Compound  Symmetry  System  Theory  Remark  Result
Ge3TeSe2  P3m1  electron carriers  HSE06 with spin–orbit coupling  -  highest power factor over relaxation time (300 K) 16 ×10¹⁰ W/(m K² s); highest power factor over relaxation time (600 K) 61 ×10¹⁰ W/(m K² s); highest power factor over relaxation time (900 K) 120 ×10¹⁰ W/(m K² s)
Mg2PdO4  Cmmm  holes  HSE06 with spin–orbit coupling  -  highest power factor over relaxation time (300 K) 7.1 ×10¹⁰ W/(m K² s); highest power factor over relaxation time (600 K) 28 ×10¹⁰ W/(m K² s); highest power factor over relaxation time (900 K) 42 ×10¹⁰ W/(m K² s)
C3H10CaCl2N2O4  P-1  holes  r2SCAN with spin–orbit coupling  The holes are so heavy that they may hop rather than move in bands, which the calculation assumes  highest power factor over relaxation time (300 K) 5.3 ×10¹⁰ W/(m K² s); highest power factor over relaxation time (600 K) 5.4 ×10¹⁰ W/(m K² s); highest power factor over relaxation time (900 K) 5.1 ×10¹⁰ W/(m K² s)
Bi3InS6  R3m  holes  HSE06 with spin–orbit coupling  -  highest power factor over relaxation time (with a coefficient of at least 100 microvolt per K, 300 K) 3.5 ×10¹⁰ W/(m K² s)
La5B4N9  Pbcm  electron carriers  r2SCAN with spin–orbit coupling  -  highest power factor over relaxation time (300 K) 10 ×10¹⁰ W/(m K² s); highest power factor over relaxation time (600 K) 20 ×10¹⁰ W/(m K² s); highest power factor over relaxation time (900 K) 24 ×10¹⁰ W/(m K² s)
C12H14O16Zn3  P-1  electrons  r2SCAN with spin–orbit coupling  The electrons are so heavy that they may hop rather than move in bands, which the calculation assumes  highest power factor over relaxation time (300 K) 8.4 ×10¹⁰ W/(m K² s); highest power factor over relaxation time (600 K) 8.6 ×10¹⁰ W/(m K² s); highest power factor over relaxation time (900 K) 8.5 ×10¹⁰ W/(m K² s)
beta-La2WO6  -  holes  HSE  The holes are so heavy that they may hop rather than move in bands, which the calculation assumes  highest power factor over relaxation time (900 K) 7.2 ×10¹⁰ W/(m K² s)
ScNiSi3  Cmmm  holes  r2SCAN with spin–orbit coupling  The undoped crystal's own electrons and holes change the coefficient by 10 μV/K or more up to 10²¹ per cm³ at 300 K, up to 10²¹ at 600 K and up to 10²¹ at 900 K, and the second set's often at heavier doping and lower temperature too. Those values hang on the overlap, and on giving electrons and holes the same relaxation time  highest power factor over relaxation time (600 K) 0.90 ×10¹⁰ W/(m K² s); highest power factor over relaxation time (900 K) 2.7 ×10¹⁰ W/(m K² s)